Ca2In2S5 [P-3m1], conduction-band electrons by HSE06 + SOC → maximum power factor divided by relaxation time at 300 K 2.2 ×10¹⁰ W/(m K² s), maximum power factor divided by relaxation time at 600 K 5.6 ×10¹⁰ W/(m K² s), maximum power factor divided by relaxation time at 900 K 8.9 ×10¹⁰ W/(m K² s)
CoAuSe2 [R-3m], electrons by HSE06 + SOC → maximum power factor divided by relaxation time at 300 K 19 ×10¹⁰ W/(m K² s), maximum power factor divided by relaxation time at 600 K 65 ×10¹⁰ W/(m K² s), maximum power factor divided by relaxation time at 900 K 120 ×10¹⁰ W/(m K² s)
Ag2Si2O5 [Pbcn], holes by HSE06 + SOC → maximum power factor divided by relaxation time at 300 K 11 ×10¹⁰ W/(m K² s), maximum power factor divided by relaxation time at 600 K 17 ×10¹⁰ W/(m K² s), maximum power factor divided by relaxation time at 900 K 17 ×10¹⁰ W/(m K² s)
Cu2InAlTe4 [I-4], conduction-band electrons by r2SCAN + SOC (remark: The undoped crystal's own electrons and holes change the coefficient by 10 μV/K or more up to 10¹⁸ per cm³ at 900 K, and the second set's often at heavier doping and lower temperature too. Those values hang on the gap, and on giving electrons and holes the same relaxation time. r2SCAN usually makes a gap too narrow. HSE06 gives these bands a gap of 1.34 eV) → maximum power factor divided by relaxation time at 300 K 6.4 ×10¹⁰ W/(m K² s), maximum power factor divided by relaxation time at 600 K 21 ×10¹⁰ W/(m K² s), maximum power factor divided by relaxation time at 900 K 36 ×10¹⁰ W/(m K² s)
MgZnSe2 [P3m1], hole transport by HSE06 + SOC → maximum power factor divided by relaxation time at 300 K 6.7 ×10¹⁰ W/(m K² s), maximum power factor divided by relaxation time at 600 K 19 ×10¹⁰ W/(m K² s), maximum power factor divided by relaxation time at 900 K 34 ×10¹⁰ W/(m K² s)
Cs2ZrSe3 [Cmcm], electrons by HSE06 + SOC → maximum power factor divided by relaxation time at 300 K 15 ×10¹⁰ W/(m K² s), maximum power factor divided by relaxation time at 600 K 25 ×10¹⁰ W/(m K² s), maximum power factor divided by relaxation time at 900 K 30 ×10¹⁰ W/(m K² s)
rocksalt RbH [Fm-3m], conduction-band electrons by r2SCAN + SOC → maximum power factor divided by relaxation time at 300 K 12 ×10¹⁰ W/(m K² s), maximum power factor divided by relaxation time at 600 K 34 ×10¹⁰ W/(m K² s), maximum power factor divided by relaxation time at 900 K 61 ×10¹⁰ W/(m K² s)
AgCuO2 [C2/m], hole transport by r2SCAN + SOC (remark: The undoped crystal's own electrons and holes change the coefficient by 10 μV/K or more up to 10²⁰ per cm³ at 300 K, up to 10²¹ at 600 K and up to 10²¹ at 900 K, and the second set's often at heavier doping and lower temperature too. Those values, of which some even have their sign reversed, hang on the overlap, and on giving electrons and holes the same relaxation time. r2SCAN can close a real gap. HSE06 gives these bands a gap of 0.83 eV) → maximum power factor divided by relaxation time at 300 K 19 ×10¹⁰ W/(m K² s), maximum power factor divided by relaxation time at 600 K 21 ×10¹⁰ W/(m K² s), maximum power factor divided by relaxation time at 900 K 9.5 ×10¹⁰ W/(m K² s)